Simulation summary

| formula | case | theory | remark | defect-induced C 1s BE shift in the initial-state approximation (one atom, 0.0 Å from the defect center) [eV] | defect-induced Si 2p core-level binding energy shift (initial-state approximation, mean of 2 atoms at 1.8 Å from the defect centre) [eV] | defect-induced Si 2p BE shift in the initial-state approximation (one atom, 1.9 Å from the defect center) [eV] | defect-induced O 1s BE shift in the initial-state approximation (one atom, 2.9 Å from the defect center) [eV] | defect-induced C 1s XPS binding energy shift in the initial-state approximation for the one atom of the lower-valued of 2 types located 2.9 Å from the center of the defect [eV] | initial-state C 1s BE shift due to the defect for the atom with the higher of 2 distinct values 2.9 Å from its center [eV] |
|---|---|---|---|---|---|---|---|---|---|
| SiO$_2$/4H-SiC(1-100) interface | C dangling bond (backed by three Si) (charge 0; spin moment 1 μB; 0.4 Å into the 4H-SiC from the interface; nearest its centre are C at 0.0 Å, Si at 1.8 Å and Si at 1.8 Å) in a stack | PBEsol on HSE06 geometries | atoms' shifts narrowly missed their lab check; one small model of the interface | 0.51 | -0.06 | -0.05 | 0.02 | 0.00 | 0.07 |